Computed values

r2SCAN meta-GGA predicts that AcHgO6I (P312, No. 149) ((10-10) plane strained biaxially by +3%) has an energy difference ΔE with respect to the unstrained lattice of 9.844 meV per atom and a mean in-plane stress (negative in compression) of 3.296 GPa.
vdW-DF2 gives antiperovskite Ca3SnO (Pm-3m, No. 221) (+1.5% (111) biaxial strain, out-of-plane dimension fixed) an energy difference ΔE with respect to the unstrained lattice of 4.125 meV per atom and a mean in-plane stress (negative in compression) of 1.896 GPa.
MACE-MPA-0+D3(BJ) (machine-learned potential) gives ordered Sn0.75Ge0.25S0.5Se1.5 (P3m1, No. 156) ((0001) plane strained biaxially by +0.8%) an energy difference ΔE with respect to the unstrained lattice of 1.156 meV per atom and a mean in-plane stress (negative in compression) of 0.948 GPa.
MS-B86bl gives zincblende GaN (F-43m, No. 216) (uniaxial [111] strain of +3%) an energy difference ΔE with respect to the unstrained lattice of 8.562 meV per atom and a uniaxial stress (tension positive) of 9.719 GPa.
r2SCAN+D3(BJ) gives ordered Al2S2Te0.5Se0.5 (Cm, No. 8) ((100) plane strained biaxially by -1.5%) an energy difference ΔE with respect to the unstrained lattice of 5.055 meV per atom and a mean in-plane stress (negative in compression) of -2.420 GPa.
SevenNet-0+D3(BJ) (machine-learned potential) predicts that Cs2YbCl4 (I4/mmm, No. 139) (+1.5% (001) biaxial strain, out-of-plane dimension fixed) has an energy difference ΔE with respect to the unstrained lattice of 2.573 meV per atom and a mean in-plane stress (negative in compression) of 0.767 GPa.
SCAN predicts that CdSe (P42/mnm, No. 136) (+2.4% [110]/[001] shear strain) has an energy difference ΔE with respect to the unstrained lattice of 0.122 meV per atom and a shearing stress of 0.272 GPa.
GFN1-xTB (tight binding) predicts that 3R-WS2 ((0001) plane strained biaxially by +4.5%) (remark: doubtful: it relaxed to a cell whose proportions differ from the given one's by over 8%) has an energy difference ΔE with respect to the unstrained lattice of 47.47 meV per atom and a mean in-plane stress (negative in compression) of 9.332 GPa.
r2SCAN meta-GGA predicts that AgTaCl6 (R-3) (+1.5% biaxial strain in the (0001) plane, other dimensions held) has an energy difference ΔE with respect to the unstrained lattice of 1.252 meV per atom and a mean in-plane stress (negative in compression) of 0.492 GPa.
r2SCAN meta-GGA gives ordered In0.5Ga0.5P0.5As0.5 (R3m, No. 160) ((0001) plane strained biaxially by -4.5%) an energy difference ΔE with respect to the unstrained lattice of 49.87 meV per atom and a mean in-plane stress (negative in compression) of -7.820 GPa.
r2SCAN+D3(BJ) predicts that ordered In0.5Ga0.5SeI (Cm, No. 8) ((010) plane strained biaxially by +0.75%) has an energy difference ΔE with respect to the unstrained lattice of 0.343 meV per atom and a mean in-plane stress (negative in compression) of 0.209 GPa.
PET-OMAD-S (machine-learned potential) predicts that H-phase Ti2AlN (+1.12% [0001]/[11-20] shear strain) has an energy difference ΔE with respect to the unstrained lattice of 0.525 meV per atom and a shearing stress of 1.183 GPa.
DFT (PBEsol) gives Cu2CdGeS2Se2 (Fmm2) (-3.6% biaxial strain in the (001) plane, other dimensions held) (remark: doubtful: two programs disagree under PBEsol) an energy difference ΔE with respect to the unstrained lattice of 29.90 meV per atom.
r2SCAN meta-GGA predicts that B4P3Sb (P3m1, No. 156) (+1% strain along the [1-100] axis, no transverse cell relaxation) has an energy difference ΔE with respect to the unstrained lattice of 1.419 meV per atom and a uniaxial stress (tension positive) of 3.416 GPa.
PET-OMAD-S (machine-learned potential) gives SbAsN6 (R3, No. 146) (+1.5% strain along the [11-20] axis, no transverse cell relaxation) an energy difference ΔE with respect to the unstrained lattice of 0.842 meV per atom and a uniaxial stress (tension positive) of 1.535 GPa.
DFT (PBEsol) predicts that CsTlIn2I4 (P2/m) (+1% uniaxial strain along [010], other dimensions held) has an energy difference ΔE with respect to the unstrained lattice of 0.313 meV per atom and a uniaxial stress (tension positive) of 0.227 GPa.